{"formula": "H-terminated Ge(111) with one H per top-layer Ge atom", "case": "reaction Ge-H* + InMe3 → Ge-InMe2* + CH4 (ligand exchange on a hydrogen-ended surface), 1.25 nm² simulation cell", "xc": "r2SCAN+rVV10", "remark": "not checked against measurements", "activation barrier (from the adsorbed state) [eV]": 0.89, "transition-state energy (relative to the separated reactants) [eV]": 0.46, "reverse barrier (from the adsorbed products) [eV]": 2.09, "overall barrier (largest rise from any state to a later one, desorption included) [eV]": 0.89}
{"formula": "Si(100)-(2×1) with one OH and one H on each dimer, all OH on the same side of the dimer row", "case": "etch step (*Si)2(*SiH)Si(OH) + HF(g) + HF(g) → (*Si)2(*SiH)SiF + HF(g) + H2O(g) (HF replacing OH, with a second HF as the proton's relay), in-plane supercell area: 1.18 nm2", "xc": "HSE06-D3(BJ)//r2SCAN+rVV10", "remark": "r2SCAN+rVV10 missed its lab check on barriers; a barrierless path may exist; a higher saddle may lie on the way; the saddle covers only a later part of the step; the surface is metastable, as it has a lower form", "activation barrier (from the adsorbed state) [eV]": 0.84, "overall barrier (largest rise from any state to a later one, desorption included) [eV]": 1.07}
{"formula": "hydroxylated α-cristobalite SiO2(101) (single silanols, 4.9 OH/nm²)", "case": "reaction O-AlMe2* + AcOH → O-AlMe(OAc)* + CH4 (co-reactant's ligand exchange; following O-H* + AlMe3 → O-AlMe2* + CH4; the grafted Al is bonded to one O and one OH of the surface), computational cell spanning 1.63 nm^2", "xc": "RPBE//r2SCAN+rVV10", "remark": "r2SCAN+rVV10 missed its lab check on barriers", "activation barrier (from the adsorbed state) [eV]": 0.38, "transition-state energy (relative to the separated reactants) [eV]": -0.03, "reverse barrier (from the adsorbed products) [eV]": 1.54}
{"formula": "a-Si3N4 with 4.3 NH2/nm² and 4.3 NH/nm²", "case": "etch step (*N)2(*NH)SiF + HF(g) + H2O(g) → (*N)(*NH)SiF2 + *NH + H2O(g) (HF breaking the Si-N back bond (to *N), with H2O as the proton's relay), reacting Si: initial d(Si-F) = 1.61 Å, d(Si-N) = 1.70, 1.78, 1.82 Å, 1.78 Å bond broken, 1.16 nm² supercell", "xc": "RPBE//r2SCAN+rVV10", "remark": "r2SCAN+rVV10 missed its lab check on barriers; a lower path may exist; its edge-sharing tetrahedra may be unusually reactive; one patch of a glass that a learned potential made; one site of one small amorphous model; the surface is metastable, as it has a lower form", "activation barrier (from the adsorbed state) [eV]": 2.07}
{"formula": "adsorbate-free GaP(110)", "case": "etch step (*Cl)(*PCl)GaCl2 → the surface without it + GaCl3(g) (GaCl3 leaving; once the site has reacted with 3 Cl2), in-plane supercell area: 1.25 nm2", "xc": "RPBE//r2SCAN+rVV10", "remark": "not checked against measurements; no saddle was found", "activation barrier [eV]": -0.10, "overall barrier (largest rise from any state to a later one, desorption included) [eV]": 0.00}
{"formula": "glassy InGaZnO4", "case": "reaction Ga-O + CH3OH → Ga-OCH3 + H-O of one molecule with one Ga-O bond, at the bond with the lowest TS energy found", "xc": "PBE0-D3(BJ) on r2SCAN+rVV10 geometries", "remark": "barely checked against measurements; a learned potential made the glass; probably about 0.2 eV too low, to judge by coupled cluster on molecules; the search is unsure in glasses with a metal; the molecule may have easier ways to react; includes the molecule's move from another atom, where it may react more easily", "activation barrier (from the molecule's lowest state beside the bond) [eV]": 0.24}
{"formula": "fully H-terminated diamond(111) (1 ML, one H per top-layer C)", "case": "etch step (*C)3CH + CH3(g) → (*C)3C• + CH4(g) (CH3• taking H), lateral cell size: 0.88 nm²", "xc": "r2SCAN+rVV10", "remark": "this method missed its lab check on barriers; semilocal DFT tends to lower or remove radicals' barriers", "activation barrier (from the adsorbed state) [eV]": 0.35, "transition-state energy (relative to the separated reactants) [eV]": 0.23, "reverse barrier (from the adsorbed products) [eV]": 0.66}
{"formula": "Si0.5Ge0.5(100)-(2×1), with one F on each dimer atom", "case": "etch step (*Ge)(*GeF)(*Si)SiF + F(g) → (*Ge)(*GeF)SiF2 + *Si• (F• breaking the Si-Si back bond), initial first coordination shell of one Si: F, Si, Ge and Ge at 1.59, 2.36, 2.39 and 2.47 Å respectively, in-plane cell area 1.22 nm²", "xc": "RPBE//r2SCAN+rVV10", "remark": "r2SCAN+rVV10 missed its lab check on barriers; a barrierless path may exist; its electronic state is in doubt; one random arrangement of the alloy; semilocal DFT tends to lower or remove radicals' barriers; the etchant has already bound at the start; the saddle may be that of another motion", "activation barrier (from the start of the path) [eV]": 0.29, "transition-state energy (relative to the separated reactants) [eV]": -2.67}